Calculated properties

Q: What does DFT (PBEsol) give for the A15 tungsten(111) surface (5.5 Å thick)?
A: The surface energy is 3.85 J/m².
When W (Im-3m) is measured, the mean surface energy is 2.9 J/m² (crystal-vapor).

Task: estimate the GFN1-xTB (tight binding) result for Ga3Al2As2P3 (space group Cm).
Answer: shear modulus (Hill average) 34.69 GPa, Young's modulus (Hill average) 88.33 GPa, highest zone-centre vibration of the computed cell 392.7 cm⁻¹ and energy of mixing from Ga3Al2P5 and Ga3Al2As5 in the Cm structure -20.92 meV/atom

Q: What does PBE+D3(BJ) give for a neutral selenium monovacancy (V<sub>Se</sub>) (next to 3 Nb) in trigonal NbMoS<sub>2</sub>Se<sub>2</sub> (space group P3m1, no. 156) (24 atoms per supercell, pure elements as reference)?
A: The formation energy is 2.31 eV.

Q: What does MACE-MPA-0 (machine-learned potential) give for Cl substituting for N in Hf4C3N (space group P4/mmm) (under +1.6% of biaxial strain in the (001) plane, 1 in 4)?
A: The substitution energy is 3.32 eV.